Calculated properties

a C dangling bond (backed by three Si) with added F near the interface of SiO2 on 4H-SiC(11-20), 0.9 Å into the 4H-SiC from interface 2; HISS (remark: one site in one model; a lower structure may be missing; the passivant doesn't stay bonded at the defect; the defect moves or rebonds away from this site; its rebonding leaves an atom further out short of a bond; its depth differs with its charge; the same calculation in HSE06 missed its lab check); ε(-1/-2) − E_VBM, 4H-SiC: 3.17 eV